DFT results

According to rev-vdW-DF2, *Ru(C2H5) + *O → *Ru(C2H4) + *OH on Ru(10-11) has a r(C···H) of the scissile bond in the transition structure of 1.50 Å, a H-O separation at the saddle point for the nascent bond of 1.20 Å, a magnitude of the imaginary frequency at the transition state in the rigid-slab approximation of 1249 cm^-1, a net Bader charge of the adsorbate at the transition state of -0.62 e and a ΔZPE‡ (forward) of -0.14 eV.